First-principles data

r²SCAN ΔSCF on r²SCAN+rVV10 geometries predicts that a surface Ir atom (bonded to O and 9 Ir, and to Cl of the adsorbate; 1.0 Å below the adsorbate-free surface's top heavy atom) beside reacted MoCl5 (split into Cl4Mo (on Ir and O) and Cl (on Ir)) on Ir(111) surface with a 1/4 ML (2×2) oxygen overlayer in fcc hollow sites (at a coverage of 0.98/nm²) (remark: its lab check passed, but had no case like this; other products may be lower) has a core-level Ir 4f7/2 binding energy (from the Fermi level, calibrated to one measured line) of 60.91 eV, a core-level Ir 4f7/2 binding-energy shift (relative to the substrate's own line) of 0.11 eV, an initial-state part of the Ir 4f7/2 shift (relative to the substrate's own line) of 0.03 eV and a final-state (screening) part of the Ir 4f7/2 shift (relative to the substrate's own line) of 0.08 eV.